Simulation summary

When NbPtGe [Pnma] is calculated with optB88-vdW, the near-Fermi-level density of states (DOS, window half-width ≈ 0.4 eV) is 0.605 states/eV per atom.